DFT results

With r2SCAN, we obtain for In3YZn2Ge2N8 in C2 an average distance from Y to its 4 nearest neighbors of 2.215 angstrom and an average distance from In to its 4 nearest neighbors of 2.151 angstrom.
Calculations on Cu2Y3GdO8 in Amm2 with PBEsol yield an average distance from Y to its 4 nearest neighbors of 2.227 angstrom.
Calculations on Ag3Y5Ca in Amm2 with r2SCAN yield an average distance from Y to its 4 nearest neighbors of 3.196 angstrom.
With r2SCAN, we obtain for Ag3Y4Ca2 in Amm2 an average distance from Y to its 4 nearest neighbors of 3.242 angstrom.
Calculations on SrY4Pt4 in C2/m with r2SCAN yield an average distance from Y to its 4 nearest neighbors of 2.931 angstrom and an average distance from Sr to its 4 nearest neighbors of 3.179 angstrom.